Simulation summary

## Hg6MgSe6Te (R3m)
DFT-PBEsol results
formation energy: -0.30 eV/atom

## ZrSiSb2 (Amm2)
PET-OMat-S (machine-learned potential) results
formation energy: -0.38 eV/atom

## Ga5N4Sb (I-4m2)
TPSS results
remark: doubtful: it includes the strain energy of another functional's geometry
formation energy: -0.24 eV/atom

## K3In2Br5 (potassium indium bromide) (I4/mmm)
TPSS results
remark: doubtful: it includes the strain energy of another functional's geometry
formation energy: -1.38 eV/atom

## galena (PbS) (Fm-3m)
DFT-HSE06 results
remark: doubtful: it includes the strain energy of another functional's geometry
formation energy: -0.57 eV/atom
expt.: formation enthalpy -100.4 kJ/mol (298 K)

## CoGe (cobalt germanide) (Pnma)
DFT (LDA) results
remark: doubtful: it includes the strain energy of another functional's geometry
formation energy: -0.26 eV/atom

## Nb3Mo2Rh intermetallic (P4/mmm)
DFT-PBEsol results
formation energy: -0.20 eV/atom

## BaMg4Pb2Si (barium magnesium lead silicide) (P4/mmm)
DFT-HSE06 results
formation energy: -0.31 eV/atom